Task: estimate the HSE result for Ba2PbSrO4 (Cmmm) (remark: doubtful: the cell and its end members may not have kept one structure).
Answer: alloy formation enthalpy from the Cmmm parent compounds Ba₃SrO₄ and Pb₃SrO₄ -1.355 meV atom⁻¹

Q: What does r²SCAN give for orthorhombic BaPb₂SrO₄ (Cmmm, No. 65) (remark: doubtful: the cell and its end members may not have kept one structure)?
A: The alloy formation enthalpy from the Cmmm parent compounds Ba₃SrO₄ and Pb₃SrO₄ is -31.25 meV atom⁻¹.